SrRh2Zn3 in P6/mmm | DFT (r2SCAN) | imaginary part of the interband dielectric function at 0.5 eV: 70 | imaginary part of the interband dielectric function at 0.75 eV: 43 | imaginary part of the interband dielectric function at 1 eV: 26 | imaginary part of the interband dielectric function at 1.25 eV: 30 | imaginary part of the interband dielectric function at 1.5 eV: 19 | imaginary part of the interband dielectric function at 2 eV: 13
YAg4Zn in C2/m | DFT (r2SCAN) | imaginary part of the interband dielectric function at 3 eV: 9.9 | imaginary part of the interband dielectric function at 5 eV: 5.2
trigonal SnV8Ta3 in P3m1 | DFT (r2SCAN) | imaginary part of the interband dielectric function at 3 eV: 21 | imaginary part of the interband dielectric function at 5 eV: 13
trigonal Pd3Rh2Fe4 in P-3m1 | DFT (r2SCAN) | imaginary part of the interband dielectric function at 0.5 eV: 34 | imaginary part of the interband dielectric function at 0.75 eV: 23 | imaginary part of the interband dielectric function at 1 eV: 22 | imaginary part of the interband dielectric function at 1.25 eV: 27 | imaginary part of the interband dielectric function at 1.5 eV: 34 | imaginary part of the interband dielectric function at 2 eV: 26
Co2RhSi2 in P4/mbm | DFT (r2SCAN) | imaginary part of the interband dielectric function at 0.5 eV: 50 | imaginary part of the interband dielectric function at 0.75 eV: 34 | imaginary part of the interband dielectric function at 1 eV: 32 | imaginary part of the interband dielectric function at 1.25 eV: 21 | imaginary part of the interband dielectric function at 1.5 eV: 15 | imaginary part of the interband dielectric function at 2 eV: 11
hexagonal PdHfGe in P-62m | DFT (r2SCAN) | imaginary part of the interband dielectric function at 0.5 eV: 36 | imaginary part of the interband dielectric function at 0.75 eV: 42 | imaginary part of the interband dielectric function at 1 eV: 31 | imaginary part of the interband dielectric function at 1.25 eV: 24 | imaginary part of the interband dielectric function at 1.5 eV: 22 | imaginary part of the interband dielectric function at 2 eV: 16
hexagonal Rh2Sr in P63/mmc | DFT (r2SCAN) | imaginary part of the interband dielectric function at 0.5 eV: 65 | imaginary part of the interband dielectric function at 0.75 eV: 73 | imaginary part of the interband dielectric function at 1 eV: 35 | imaginary part of the interband dielectric function at 1.25 eV: 28 | imaginary part of the interband dielectric function at 1.5 eV: 30 | imaginary part of the interband dielectric function at 2 eV: 18
cubic Mn2AgS4 in Fd-3m | DFT (r2SCAN) | imaginary part of the interband dielectric function at 3 eV: 8.2 | imaginary part of the interband dielectric function at 5 eV: 6.8
cubic OsBaO3 in Pm-3m | DFT (r2SCAN) | imaginary part of the interband dielectric function at 0.5 eV: 1.3 | imaginary part of the interband dielectric function at 0.75 eV: 33 | imaginary part of the interband dielectric function at 1 eV: 18 | imaginary part of the interband dielectric function at 1.25 eV: 3.7 | imaginary part of the interband dielectric function at 1.5 eV: 3.2 | imaginary part of the interband dielectric function at 2 eV: 0.66
orthorhombic GaPtHo in Pnma | DFT (r2SCAN) | imaginary part of the interband dielectric function at 0.5 eV: 69 | imaginary part of the interband dielectric function at 0.75 eV: 56 | imaginary part of the interband dielectric function at 1 eV: 39 | imaginary part of the interband dielectric function at 1.25 eV: 23 | imaginary part of the interband dielectric function at 1.5 eV: 16 | imaginary part of the interband dielectric function at 2 eV: 12
orthorhombic PtZr3S in Cmcm | DFT (r2SCAN) | imaginary part of the interband dielectric function at 3 eV: 10 | imaginary part of the interband dielectric function at 5 eV: 9.4
Ta2W in P-3m1 | DFT (r2SCAN) | imaginary part of the interband dielectric function at 3 eV: 18 | imaginary part of the interband dielectric function at 5 eV: 15
tetragonal AlGa2Zr in I-4m2 | DFT (r2SCAN) | imaginary part of the interband dielectric function at 3 eV: 29 | imaginary part of the interband dielectric function at 5 eV: 12
tetragonal Mo5As4 in I4/m | DFT (r2SCAN) | imaginary part of the interband dielectric function at 3 eV: 22 | imaginary part of the interband dielectric function at 5 eV: 13
CuZnGa4 in I4/mcm | DFT (r2SCAN) | imaginary part of the interband dielectric function at 3 eV: 13 | imaginary part of the interband dielectric function at 5 eV: 3.6
hexagonal NbFrTe3 in P63mc | r²SCAN+rVV10 | imaginary part of the interband dielectric function at 0.5 eV: 5.7 | imaginary part of the interband dielectric function at 0.75 eV: 7.0 | imaginary part of the interband dielectric function at 1 eV: 15 | imaginary part of the interband dielectric function at 1.25 eV: 20 | imaginary part of the interband dielectric function at 1.5 eV: 11 | imaginary part of the interband dielectric function at 2 eV: 6.2
tetragonal SnZn3Ag4Sr2 in P-4m2 | DFT (r2SCAN) | imaginary part of the interband dielectric function at 0.5 eV: 88 | imaginary part of the interband dielectric function at 0.75 eV: 54 | imaginary part of the interband dielectric function at 1 eV: 36 | imaginary part of the interband dielectric function at 1.25 eV: 37 | imaginary part of the interband dielectric function at 1.5 eV: 29 | imaginary part of the interband dielectric function at 2 eV: 12
tetragonal Ga2ZnRh2 in P4/mbm | DFT (r2SCAN) | imaginary part of the interband dielectric function at 0.5 eV: 54 | imaginary part of the interband dielectric function at 0.75 eV: 20 | imaginary part of the interband dielectric function at 1 eV: 13 | imaginary part of the interband dielectric function at 1.25 eV: 12 | imaginary part of the interband dielectric function at 1.5 eV: 11 | imaginary part of the interband dielectric function at 2 eV: 14
ScRuPdGa in F-43m | DFT (r2SCAN) | imaginary part of the interband dielectric function at 3 eV: 14 | imaginary part of the interband dielectric function at 5 eV: 12
tetragonal Zn3Au5 in P4/mmm | DFT (r2SCAN) | imaginary part of the interband dielectric function at 3 eV: 6.8 | imaginary part of the interband dielectric function at 5 eV: 4.3
tetragonal Ga3ZnMg4Ba2 in P-4m2 | DFT (r2SCAN) | imaginary part of the interband dielectric function at 0.5 eV: 62 | imaginary part of the interband dielectric function at 0.75 eV: 39 | imaginary part of the interband dielectric function at 1 eV: 33 | imaginary part of the interband dielectric function at 1.25 eV: 20 | imaginary part of the interband dielectric function at 1.5 eV: 13 | imaginary part of the interband dielectric function at 2 eV: 10
rhombohedral TiCrN2 in R-3m | DFT (r2SCAN) | imaginary part of the interband dielectric function at 0.5 eV: 16 | imaginary part of the interband dielectric function at 0.75 eV: 9.8 | imaginary part of the interband dielectric function at 1 eV: 16 | imaginary part of the interband dielectric function at 1.25 eV: 14 | imaginary part of the interband dielectric function at 1.5 eV: 9.3 | imaginary part of the interband dielectric function at 2 eV: 8.6
Ti5Ga4 in P63/mcm | DFT (r2SCAN) | imaginary part of the interband dielectric function at 0.5 eV: 66 | imaginary part of the interband dielectric function at 0.75 eV: 38 | imaginary part of the interband dielectric function at 1 eV: 32 | imaginary part of the interband dielectric function at 1.25 eV: 30 | imaginary part of the interband dielectric function at 1.5 eV: 24 | imaginary part of the interband dielectric function at 2 eV: 17
Nb6CrRu5 in Cmmm | DFT (r2SCAN) | imaginary part of the interband dielectric function at 0.5 eV: 111 | imaginary part of the interband dielectric function at 0.75 eV: 63 | imaginary part of the interband dielectric function at 1 eV: 43 | imaginary part of the interband dielectric function at 1.25 eV: 34 | imaginary part of the interband dielectric function at 1.5 eV: 31 | imaginary part of the interband dielectric function at 2 eV: 33